- transition state of the gas-phase ligand exchange Ru(acac)2(CO)2 + AlH3 → RuH(acac)(CO)2 + AlH2(acac), singlet path, step 1 of 2; acac: acetylacetonate: ωB97X-V Al-O distance (bond that the reaction forms) 1.86 Å, Al-O Mayer bond order (bond that the reaction forms) 0.58
- intermediate of the gas-phase ligand exchange Rh(acac)(cod) + Al(CH3)2Cl → Rh(cod)Cl + Al(acac)(CH3)2, singlet, with both the old and the new bonds; acac: acetylacetonate, cod: 1,5-cyclooctadiene: ωB97X-D3(BJ) Al-O distance (bond that the reaction forms) 1.81 Å, Al-O Mayer bond order (bond that the reaction forms) 0.69